First-principles data

We ran r2SCAN on monoclinic CaMg₉Au₃ (No. 12) and found that its avg. Bader charge (Ca) is 1.33 e, its avg. Bader charge (Mg) is 1.12 e and its avg. Bader charge (Au) is -3.81 e.
When Sr2Sb3 (P21/c) is calculated with r2SCAN+rVV10, the avg. Bader charge (Sr) is 1.40 e and the avg. Bader charge (Sb) is -0.93 e.